PBEsol predicts that LiCu<sub>2</sub>TaSeS<sub>3</sub> in Imm2 has an energy per atom referenced to the Cm atomic arrangement of 1.713 meV atom⁻¹. optPBE-vdW predicts that 2H-niobium disulphide (relaxed from the trigonal prismatic 2H phase) has a V/N of 20 Å3/atom. PBEsol gives MgBe<sub>3</sub>S<sub>3</sub>Se in Pmm2 (remark: without LO-TO splitting) a highest phonon wavenumber at q = 0 (without LO–TO splitting) of 617 cm-1. BEEF-vdW gives IrCoRhAl<sub>4</sub> in Amm2 ((001) plane strained biaxially by +1%) a computed electronic band gap of 0.0 eV. r2SCAN-L gives TaTi5Pt2 in P-4m2 a computed electronic band gap of 0.0 eV. GLLB-SC gives cadmium metaborate (CdB<sub>2</sub>O<sub>4</sub>) in I4/m (-3.6% uniaxial strain parallel to [001]) an effective mass of electrons of 0.67 mₑ. PET-MAD-S 1.6+D3(BJ) (machine-learned potential) predicts that ZrSSe in Pmn2<sub>1</sub> has a V/N of 25 Å3/atom. BLYP predicts that MgFeC<sub>2</sub>O<sub>6</sub> in R-3 has a net magnetic moment μ of 0.4 Bohr magnetons per atom.